Computed values

Ag1 Al3 As2 Te2 [P$\bar{4}$m2, #115], biaxially strained by -1.6% in the (100) plane / DFT-r2SCAN (remark: doubtful) / direction-averaged optical dielectric constant 8.011 / n$_{avg}$ (long-wavelength limit, mean over directions) 2.830
Ag1 Li1 Mg1 Se4 Ti1 [I$\bar{4}$, #82] / DFT-r2SCAN / direction-averaged optical dielectric constant 6.153 / n$_{avg}$ (long-wavelength limit, mean over directions) 2.481
O6 Pd2 Zr1 [P$\bar{3}$1m, #162] / DFT-PBEsol (remark: doubtful) / direction-averaged optical dielectric constant 10.11 / n$_{avg}$ (long-wavelength limit, mean over directions) 3.180
I4 Li1 Rb2 Tl1 [P2/m, #10] / AK13 / direction-averaged optical dielectric constant 2.882 / n$_{avg}$ (long-wavelength limit, mean over directions) 1.698
Ag2 B2 S1 Se3 [C2, #5] / r2SCAN+D3(BJ)-ATM / direction-averaged optical dielectric constant 7.920 / n$_{avg}$ (long-wavelength limit, mean over directions) 2.814
Sc3CuO6 [P-1], +3% biaxial strain in the (010) plane / DFT-r2SCAN (remark: doubtful) / direction-averaged optical dielectric constant 6.065 / n$_{avg}$ (long-wavelength limit, mean over directions) 2.463
I4 Li1 Na3 [I$\bar{4}$2m, #121] / DFT-PBEsol / direction-averaged optical dielectric constant 2.803 / n$_{avg}$ (long-wavelength limit, mean over directions) 1.674 / refractive index difference n$_{e}$ − n$_{o}$ -0.002
MgCd2ZnS2O2 [Pm] / DFT-PBEsol (remark: doubtful) / direction-averaged optical dielectric constant 5.604 / n$_{avg}$ (long-wavelength limit, mean over directions) 2.367
Cu1 K1 Na4 O2 Se1 [P4/mmm, #123] / PBEsol+U / direction-averaged optical dielectric constant 3.579 / n$_{avg}$ (long-wavelength limit, mean over directions) 1.892 / refractive index difference n$_{e}$ − n$_{o}$ 0.025
La4 S1 Se5 [Pm, #6] / DFT-PBEsol (remark: doubtful) / direction-averaged optical dielectric constant 8.093 / n$_{avg}$ (long-wavelength limit, mean over directions) 2.845
PTaO4 [Amm2] / DFT-r2SCAN / direction-averaged optical dielectric constant 3.776 / n$_{avg}$ (long-wavelength limit, mean over directions) 1.943
trigonal Li$_{2}$ZrF$_{6}$ / r2SCAN+D3(BJ) / direction-averaged optical dielectric constant 2.279 / n$_{avg}$ (long-wavelength limit, mean over directions) 1.510 / refractive index difference n$_{e}$ − n$_{o}$ 0.008
CuAl3As2Te2 [P-4m2] / DFT-PBEsol (remark: doubtful) / direction-averaged optical dielectric constant 10.06 / n$_{avg}$ (long-wavelength limit, mean over directions) 3.172
Al3 Cu1 P2 Se2 [P$\bar{4}$m2, #115] / DFT-PBEsol (remark: doubtful) / direction-averaged optical dielectric constant 8.285 / n$_{avg}$ (long-wavelength limit, mean over directions) 2.878
Ba4 Br3 I2 P1 [Cm, #8] / DFT-r2SCAN / direction-averaged optical dielectric constant 3.728 / n$_{avg}$ (long-wavelength limit, mean over directions) 1.931
Li1 N3 [C2/m, #12] / DFT (LDA) / direction-averaged optical dielectric constant 2.889 / n$_{avg}$ (long-wavelength limit, mean over directions) 1.700
Bi1 Ru1 Se1 [P2$_{1}$/c, #14] / DFT-PBEsol (remark: doubtful) / direction-averaged optical dielectric constant 29.69 / n$_{avg}$ (long-wavelength limit, mean over directions) 5.449
CaBi2S4 [C2/m] / r2SCAN+D4 / direction-averaged optical dielectric constant 6.719 / n$_{avg}$ (long-wavelength limit, mean over directions) 2.592
Rb2SiGeH6 [Pm] / N12 / direction-averaged optical dielectric constant 3.377 / n$_{avg}$ (long-wavelength limit, mean over directions) 1.838
YBiO4 [I41/amd] / SOGGA (remark: doubtful) / direction-averaged optical dielectric constant 5.585 / n$_{avg}$ (long-wavelength limit, mean over directions) 2.363
Cs1 I2 Rb1 [P$\bar{6}$m2, #187] / DFT-r2SCAN / direction-averaged optical dielectric constant 2.646 / n$_{avg}$ (long-wavelength limit, mean over directions) 1.627 / refractive index difference n$_{e}$ − n$_{o}$ 0.043
Al6 O12 W1 [R$\bar{3}$, #148] / AM05 / direction-averaged optical dielectric constant 4.298 / n$_{avg}$ (long-wavelength limit, mean over directions) 2.073 / refractive index difference n$_{e}$ − n$_{o}$ -0.040
Al2 Au2 Se3 Te1 [C2, #5] / DFT-PBEsol (remark: doubtful) / direction-averaged optical dielectric constant 10.00 / n$_{avg}$ (long-wavelength limit, mean over directions) 3.162
Al5 As1 P1 Sb3 [Imm2, #44], under 3 GPa / r2SCAN+D3(BJ) (remark: doubtful) / direction-averaged optical dielectric constant 9.226 / n$_{avg}$ (long-wavelength limit, mean over directions) 3.037